bare Mo(110), reaction MoO2Cl2 → MoO2Cl* + Cl* at a full inhibitor layer of 1,3-dimethylimidazol-2-ylidene (bound by IMe → C5H7N2* + ½ H2; 2.6 per nm²), less one molecule per cell,, 1.54 nm² cell / r2SCAN+rVV10 (remark: not checked against measurements; its electronic state is in doubt) / adsorbed-product state energy with respect to the isolated reactants -4.60 eV